Computed values

formula  symmetry  case  theory  remark  result  experimental value
wurtzite CdSe  -  -  DFT (r2SCAN)  -  computed smallest direct gap 1.105 eV  band gap 1.8 eV (295 K)
Ge2SeTe  Pmn21, orthorhombic  -  evGW0@PBEsol  -  computed smallest direct gap 0.947 eV  -
CaMg2S3  C2/m, monoclinic  -  HSE12  -  computed smallest direct gap 4.899 eV; hole mass (harmonic mean over directions) 0.511 m_e; shear modulus (Hill average) 47.72 GPa; Young's modulus (Hill average) 117.4 GPa; Poisson's ratio (Hill average) 0.230; longitudinal speed of sound in a polycrystal 7.167 km/s  -
Pb3STe2  P-3m1, trigonal  -  HISS  -  computed smallest direct gap 1.182 eV  -
AuS2Cl  C2221, orthorhombic  uniaxial [100] strain of +1%  DFT (r2SCAN)  -  computed smallest direct gap 1.389 eV  -
Ge4STe3  R3m  -  r2SCAN50  doubtful  computed smallest direct gap 1.942 eV  -
Pb3SnS2Se2  Pmm2, orthorhombic  uniaxial [100] strain of +1%  HSEsol  -  computed smallest direct gap 0.307 eV  -
CuAg3Zn2Si2S8  P1, triclinic  uniaxial [010] strain of +2%  hybrid DFT (HSE06)  -  computed smallest direct gap 2.537 eV  -